DFT results

crystal, space group, case, theory, formation energy from the elements [eV/atom]
Ni2ScIn2SnO8, C2/m, -, r²SCAN, -1.9
Ac3S4, I-43d, -, r2SCAN+rVV10, -2.5
ScC, R-3c, -, PBEsol, -0.4
Ta8WRe3Au12, P4mm, -, r²SCAN, -0.1
KNaSn2Sb2, P3m1, -, r2SCAN+rVV10, -0.4
SrAg2GeS4, I-42m, -, r²SCAN, -0.9
TiSCl, Pmmn, -, r2SCAN+rVV10, -1.8
Zn2SnGeP4, I-4, -, HSE06+D3, -0.2
Ba3La2Ge2S4, R-3m, -, r2SCAN+rVV10, -1.9
Fe3Ni, Cmmm, -, r²SCAN, 0.0
Pb4Bi3Fe2Cr3O16, Cm, -, r2SCAN+U, -1.6
Tl2CuCdScTe4, P3m1, -, r²SCAN, -0.7
ZnGaPS, P3m1, -, r²SCAN, -0.7
MnGe3O8, Cmmm, -, r²SCAN, -1.9
Y5Ga2Pb13, Pmm2, -, r²SCAN, -0.4
W5Mo4Re3C12, Amm2, -, r²SCAN, -0.1
Ba2Ti2GeO8, Cmm2, -, r²SCAN, -3.0
Sr3LaAgMn2O9, I4mm, -, r2SCAN+U, -2.6
BaPbHfTiS6, P2_1/m, -, r²SCAN, -1.6
Y3AlPo6, Cmc2_1, -, HSEsol, -1.1
Ni15Ti4O24, P-3m1, -, r2SCAN+U, -1.8
K2Pt2Ge, C222_1, -, r²SCAN, -0.4
CsIn2SbAs, I4mm, -, r²SCAN, -0.4
MgBi2, R-3m, no spin, r2SCAN+rVV10, 0.0